With LAK, we obtain for CrB-type ThRh a DOS within ~0.2 eV of E_F of 0.573 states/eV per atom and a mean Fermi velocity ⟨v_F⟩ of 5.973 10⁵ m/s.

Calculations on CaPdOS (Pmmm) with GGA-PBE yield a formation enthalpy of -1.15 eV/atom.